Calculations on Ti2Ru (I4/mmm) with DFT (r2SCAN) yield an unscreened Drude plasma frequency ħω_p of 4.55 eV, a lowest principal unscreened plasma frequency of 3.14 eV, a lowest-energy plasmon of 10.27 eV, a percentage of solar radiation absorbed by an opaque slab of 42 %, a daylight transmittance of a 10 nm film of 13 % and a hyperbolic window width of 0.00 eV.
Calculations on Pd7Al2Si2 (Imm2) with DFT (r2SCAN) yield an unscreened Drude plasma frequency ħω_p of 3.80 eV, a lowest principal unscreened plasma frequency of 3.14 eV, a lowest-energy plasmon of 17.88 eV, a percentage of solar radiation absorbed by an opaque slab of 42 %, a daylight transmittance of a 10 nm film of 25 % and a hyperbolic window width of 0.00 eV.